DD-RSH-CAM predicts that W replacing Ta in M'-YTaO$_{4}$ [P2/c] has a (0/1+) charge transition level above the VBM of 4.21 eV, a (0/1+) charge transition level below the CBM of 2.72 eV, a (1-/0) charge transition level above the VBM of 5.14 eV, a (1-/0) charge transition level below the CBM of 1.79 eV, a (3-/1-) charge transition level above the VBM of 6.55 eV and a (3-/1-) charge transition level below the CBM of 0.38 eV.

r²SCAN+rVV10 with HSE06 band edges gives a Ge antisite on the La site in TlLaGeSe$_{4}$ [Pbca] (in the growth that favours it most) (remark: further charges may be stable) a ΔE$_{f}$(q = +1) with the Fermi energy at the VBM of 1.01 eV and a ΔE$_{f}$(q = -1) with the Fermi energy at the VBM of 1.52 eV.

r²SCAN+rVV10 with HSE06 band edges gives a vacant Sb site in TlSbP$_{2}$S$_{6}$ [P2$_{1}$] an unpaired electron count at charge -1 of 0.00, an unpaired electron count at charge -3 of 0.00 and an unpaired electron count at charge -4 of 1.

DFT-r2SCAN gives the La$_{2}$MgGa$_{7}$(112) surface [P$\bar{4}$m2] (top layer 2 Ga, then La$_{2}$MgGa$_{3}$) a Ga surface-atom displacement along the outward normal, referenced to the slab center of -0.02 Å.

r²SCAN+rVV10 with HSE06 band edges predicts that a vacant In site in ordered In$_{0.75}$Al$_{0.25}$Sb [P$\bar{4}$3m] (remark: further charges may be stable) has a (3-/2-) charge transition level above the VBM of 0.39 eV and a (3-/2-) charge transition level below the CBM of 0.45 eV.

DFT-HSE06 predicts that the Ca$_{2}$HfS$_{4}$(110) surface [Cmmm] (top layer a half-occupied layer of Ca, then S, from the bulk band edges) has an electron affinity (EA) of 1.17 eV.

DFT-HSE06 gives a vacant Cd site in ordered Mg$_{0.4}$Cd$_{0.6}$Se [I$\bar{4}$m2] (site 4e at 0 0 0.2) (remark: further charges may be stable) a (0/2+) charge transition level above the VBM of 0.78 eV, a (0/2+) charge transition level below the CBM of 1.47 eV, a (2-/0) charge transition level above the VBM of 1.04 eV and a (2-/0) charge transition level below the CBM of 1.22 eV.

r²SCAN+rVV10 with HSE06 band edges gives Hg on Mg's site in Mg2HgSe3 [Cc] (site 4a at 0 0.08 0, in the growth that favours it most) a defect formation enthalpy with the Fermi energy at midgap of 0.05 eV.

DFT-HSE06 predicts that Si on Al's site next to interstitial N in wurtzite AlN [P63mc] has a binding energy of the complex for Si$_{Al}^{1+}$ + N$_{i}^{1+}$ -> (Si$_{Al}$–N$_{i}$)$^{2+}$ (positive = bound) of -0.65 eV, a binding energy of the complex for Si$_{Al}^{1+}$ + N$_{i}^{0}$ -> (Si$_{Al}$–N$_{i}$)$^{1+}$ (positive = bound) of 0.27 eV and a binding energy of the complex for Si$_{Al}^{1+}$ + N$_{i}^{1-}$ -> (Si$_{Al}$–N$_{i}$)$^{0}$ (positive = bound) of 1.24 eV.

r²SCAN with HSE06 band edges gives N vacancy in ZnCN2 [I-42d] a (0/1+) charge transition level above the VBM of 3.15 eV, a (0/1+) charge transition level below the CBM of 1.75 eV, a (1-/0) charge transition level above the VBM of 3.31 eV, a (1-/0) charge transition level below the CBM of 1.59 eV, a (2-/1-) charge transition level above the VBM of 4.75 eV and a (2-/1-) charge transition level below the CBM of 0.15 eV.

r²SCAN with HSE06 band edges predicts that Ge on Ca's site in Ca2GeO4 [Pnma] (site 4a at 0 0 0) (remark: further charges may be stable) has an emission bandwidth at 300 K for hole capture by a center of charge 0 of 0.71 eV.

DFT-r2SCAN gives a neutral Zn vacancy in Zr2Zn [I4/mmm] (Zn-rich) a defect formation enthalpy ΔH$_{f}$ of 1.39 eV.

DFT-HSE06 gives a complex of N replacing C and Sc replacing Si in 4H-SiC [P6$_{3}$mc] a binding energy of the complex for E$_{F}$ at the VBM (positive = bound) of 0.99 eV, a binding energy of the complex for E$_{F}$ at midgap (positive = bound) of 1.46 eV, a binding energy of the complex for E$_{F}$ at the CBM (positive = bound) of 1.46 eV and a binding energy of the complex for neutral pair from neutral constituents (positive = bound) of 4.13 eV.

r²SCAN+rVV10 gives a self-trapped electron in ZrSnS3 [Pnma] (remark: no self-trapped carrier was found) a polaron self-trapping energy of 0.00 eV.

DFT-r2SCAN predicts that the (001) surface of UAsTe [I4/mmm] (ending in Te over U) has an isotropic surface stress f (tensile positive) of 1.3 N/m.

DFT-HSE06 gives the C$_{10}$H$_{8}$N$_{14}$Zn(010) surface [P$\bar{1}$] (top layer N (out of 3 N), then N (out of HN$_{2}$), a half-occupied layer of H, HN (out of HN$_{2}$), 2 N (out of 3 N) and H, from the bulk band edges) an E$_{vac}$ − E$_{VBM}$ of 6.15 eV.